{"compound": "gas-phase ion-pair formation e⁻ + SiH2(thf) → SiH(thf)⁺ + H⁻ + e⁻", "system": "thf: tetrahydrofuran", "method": "PBE0-D3(BJ)//ωB97X-D3(BJ)", "remark": "not checked against measurements", "thermodynamic threshold energy at 0 K [eV]": 8.34}
{"compound": "gas-phase ion-pair dissociation e⁻ + CoF₂ → CoF⁺ + F⁻ + e⁻", "method": "CCSD(T)//ωB97X-D3(BJ)", "remark": "not checked against measurements", "thermodynamic threshold energy at 0 K [eV]": 10.76}
{"compound": "the gas-phase dissociative ionization e⁻ + InCl2(NSi2H6) → InCl2 + NSi2H6⁺ (rearranged) + 2 e⁻", "method": "CCSD(T)//ωB97X-D3(BJ)", "remark": "not checked against measurements", "thermodynamic threshold energy at 0 K [eV]": 9.12}
{"compound": "gas-phase dissociative ionization e⁻ + InMe(NHMe) → In(NHMe)⁺ + CH3 + 2 e⁻", "method": "ωB97M-V//ωB97X-D3(BJ)", "remark": "not checked against measurements", "thermodynamic threshold energy at 0 K [eV]": 8.10}
{"compound": "gas-phase DEA process e⁻ + S(OH) → S + OH⁻", "method": "CCSD(T)//ωB97X-D3(BJ)", "remark": "not checked against measurements", "thermodynamic threshold energy at 0 K [eV]": 1.42}
{"compound": "the gas-phase dissociative electron attachment e⁻ + ZnF(acac) → Zn(acac)⁻ + F", "system": "acac: acetylacetonato", "method": "r2SCAN-D4//ωB97X-D3(BJ)", "remark": "not checked against measurements", "thermodynamic threshold energy at 0 K [eV]": 4.00}
{"compound": "the gas-phase ion-pair formation e⁻ + Te(NH2)(NEtMe) → Te(NH2)⁻ + NEtMe⁺ (rearranged) + e⁻", "method": "PBE0-D3(BJ)//ωB97X-D3(BJ)", "remark": "not checked against measurements", "thermodynamic threshold energy at 0 K [eV]": 5.51}
{"compound": "WF⁺ formation from gas-phase WF₂ (e⁻ + WF₂ → WF⁺ + F + 2e⁻)", "method": "ωB97M-V//ωB97X-D3(BJ)", "remark": "not checked against measurements; a ground state's spin is unsure", "thermodynamic threshold energy at 0 K [eV]": 14.58}
{"compound": "gas-phase dissociative electron attachment e⁻ + Ti(CH2SiMe3)Cl3 → TiCl3⁻ + CH2SiMe3", "method": "r2SCAN-D4//ωB97X-D3(BJ)", "remark": "not checked against measurements", "thermodynamic threshold energy at 0 K [eV]": 0.63}
{"compound": "the gas-phase ion-pair formation e⁻ + 4-CF3C6H4NH2 → C7H4F3⁺ (SMILES FC(F)(F)c1cc[c]cc1) + NH2⁻ + e⁻", "system": "parent molecule: 4-(trifluoromethyl)aniline", "method": "PBE0-D3(BJ)//ωB97X-D3(BJ)", "remark": "not checked against measurements", "thermodynamic threshold energy at 0 K [eV]": 12.67}
{"compound": "the gas-phase dissociative ionization e⁻ + ZnMe(OEt) → Zn(OEt)⁺ + CH3 + 2 e⁻", "method": "ωB97M-V//ωB97X-D3(BJ)", "remark": "not checked against measurements", "thermodynamic threshold energy at 0 K [eV]": 11.41}
{"compound": "ionizing electron–SnCl₂(CO) collision in the gas phase that yields the SnCl₂ cation, a neutral CO fragment and 2 free electrons", "method": "ωB97M-V//ωB97X-D3(BJ)", "remark": "not checked against measurements", "thermodynamic threshold energy at 0 K [eV]": 10.11}
{"compound": "gas-phase ion-pair formation e⁻ + GaH3(py) → GaH3⁻ + pyridine⁺ + e⁻", "system": "py: pyridine", "method": "r2SCAN-D4//ωB97X-D3(BJ)", "remark": "not checked against measurements", "thermodynamic threshold energy at 0 K [eV]": 9.38}
{"compound": "the gas-phase dissociative electron attachment e⁻ + PCl2(SMe) → PCl2 + SMe⁻", "method": "ωB97M-V//ωB97X-D3(BJ)", "remark": "not checked against measurements", "thermodynamic threshold energy at 0 K [eV]": 0.88}
{"compound": "Ru⁺ + NH₂ + 2e⁻ product channel in the electron ionization of gas-phase Ru(NH₂)", "method": "CCSD(T)//ωB97X-D3(BJ)", "remark": "not checked against measurements; an atom's spin-orbit lowering may be too small", "thermodynamic threshold energy at 0 K [eV]": 9.86}
{"compound": "gas-phase dissociative ionization e⁻ + AlMe(OMe) → AlMe + OCH3⁺ (rearranged) + 2 e⁻", "method": "ωB97M-V//ωB97X-D3(BJ)", "remark": "not checked against measurements", "thermodynamic threshold energy at 0 K [eV]": 10.36}
{"compound": "the gas-phase dissociative electron attachment e⁻ + CrO2Br2 → CrOBr2 + O⁻", "method": "CCSD(T)//ωB97X-D3(BJ)", "remark": "not checked against measurements; some of this molecule's thresholds have a large triples correction; spin-contaminated", "thermodynamic threshold energy at 0 K [eV]": 3.14}
{"compound": "CF₂CFCF⁺ formation from gas-phase CF₂CFCF₂ (e⁻ + CF₂CFCF₂ → CF₂CFCF⁺ + F + 2e⁻)", "system": "parent molecule: pentafluoroallyl radical", "method": "B2GP-PLYP-D3(BJ)//ωB97X-D3(BJ)", "remark": "not checked against measurements", "thermodynamic threshold energy at 0 K [eV]": 13.26}
{"compound": "BOF⁺ formation from gas-phase BOF₂ (e⁻ + BOF₂ → BOF⁺ + F + 2e⁻)", "method": "PBE0-D3(BJ)//ωB97X-D3(BJ)", "remark": "not checked against measurements", "thermodynamic threshold energy at 0 K [eV]": 16.11}
{"compound": "reaction CClBr₂(g) + e⁻ → CClBr⁻(g) + Br(g)", "method": "r2SCAN-D4//ωB97X-D3(BJ)", "remark": "not checked against measurements", "thermodynamic threshold energy at 0 K [eV]": 0.52}
{"compound": "reaction Cu(PF₃)(g) + e⁻ → Cu⁻(g) + PF₃(g)", "method": "ωB97M-V//ωB97X-D3(BJ)", "remark": "not checked against measurements", "thermodynamic threshold energy at 0 K [eV]": -0.84}
{"compound": "gas-phase ion-pair formation e⁻ + AlH2(iBu) → AlH(iBu)⁺ + H⁻ + e⁻", "method": "ωB97M-V//ωB97X-D3(BJ)", "remark": "not checked against measurements", "thermodynamic threshold energy at 0 K [eV]": 8.87}
{"compound": "gas-phase dissociative ionization e⁻ + FeCpCl(CO) → FeCp(CO)⁺ + Cl + 2 e⁻", "method": "r2SCAN-D4//ωB97X-D3(BJ)", "remark": "not checked against measurements; a ground state's spin is unsure", "thermodynamic threshold energy at 0 K [eV]": 10.89}
{"compound": "gas-phase ion-pair dissociation e⁻ + AsOF₂ → AsOF⁺ + F⁻ + e⁻", "method": "r2SCAN-D4//ωB97X-D3(BJ)", "remark": "not checked against measurements", "thermodynamic threshold energy at 0 K [eV]": 10.61}